Computed values

According to r²SCAN, tetragonal LaTlSe₄ (P4/n) has a ρ of 6.29 g/cm³, an energy relative to the most stable decomposition products of 16 meV atom⁻¹ and a cohesive energy E_c of 3.81 eV/atom.
At the r2SCAN+rVV10 level, CrO3 (Ama2) shows a ρ of 3.02 g/cm³, an energy relative to the most stable decomposition products of 42 meV atom⁻¹ and a cohesive energy E_c of 4.73 eV/atom. When it is measured, the density is 2.8 g/cm³ and the cohesive energy is 1733.6 kJ/mol (298.15 K, atomisation enthalpy at 298 K).